Calculated properties

With r2SCAN+rVV10, we obtain for a shorted ZrO₂ FeCAP (Pca21 phase, (001) orientation) with RhAl(110) on both sides (8 cation planes thick, CsCl-type RhAl strained to fit the film, abrupt single-domain model, polarization counted from cubic fluorite, at the interface that the polarization points toward) (remark: not checked against measurements; the film reconstructed here) a d_int (last cation plane of the film to first plane of the electrode) of 2.55 Å, an electrode rumpling (first atomic layer) of 0.44 Å, a total Bader charge in the interface-side half of the electrode slab of -0.56 e/nm², a mean Bader charge on the outermost oxygen atoms of the film of -1.35 e and a furthest extent of the film's oxygen beyond its last cation layer towards the electrode of 0.72 Å.